{"formula": "TaNb3N4", "sg": "Imm2", "case": "Bi substituting for Nb (site 1 of 2), 16.7% Bi", "xc": "GGA-PBEsol", "density of states N(E) averaged over approximately EF ± 0.4 eV [states/eV per atom]": 0.189}
{"formula": "Ga5P2Sb3", "sg": "R3m", "xc": "GGA-PBEsol", "polycrystalline shear modulus in the Voigt-Reuss-Hill approximation [GPa]": 36.46, "Hill-averaged Young's modulus [GPa]": 91.10, "second-order elastic constant C11 [GPa]": 113.6, "second-order elastic constant C12 [GPa]": 35.25, "second-order elastic constant C13 [GPa]": 29.99, "second-order elastic constant C33 [GPa]": 127.8}
{"formula": "cubic SnN2 (tin nitride)", "sg": "No. 205", "case": "neutral N-site vacancy, 24-site supercell, μ_Sn at the Sn-rich limit", "xc": "SOGGA", "remark": "doubtful: it includes the strain energy of another functional's geometry", "ΔEf [eV]": 1.42}
{"formula": "trigonal Hf2NbC3 (hafnium niobium carbide)", "sg": "No. 164", "case": "Zr-for-Nb substitution, 1/4 substitution", "xc": "MACE-MPA-0 (machine-learned potential)", "substitutional energy [eV]": -0.52}
{"formula": "hexagonal intermetallic ScTiIr", "sg": "No. 189", "xc": "PET-MAD-S 1.6 (machine-learned potential)", "remark": "without LO-TO splitting", "maximum zone-center phonon frequency (no LO-TO splitting) [cm^-1]": 307}
{"formula": "orthorhombic In2AlN2P", "sg": "No. 44", "xc": "mBEEF", "calculated E_gap [eV]": 0.00}
{"formula": "hexagonal Cr2N", "case": "As-for-N substitution (site 1 of 2), As doping level: 16.7%", "xc": "PBEsol+DMFT", "largest persistent d-electron local moment in the paramagnet [μB]": 0.620, "largest instantaneous d-shell moment m_inst [μB]": 2.134}
{"formula": "orthorhombic intermetallic Zr3NbTa2Au4", "sg": "No. 38", "xc": "HSE12", "density of states N(E) averaged over approximately EF ± 0.4 eV [states/eV per atom]": 0.553, "formation energy referenced to the I4/mmm phases of Nb2TaAu2 and Zr2TaAu2 [meV atom⁻¹]": -0.154}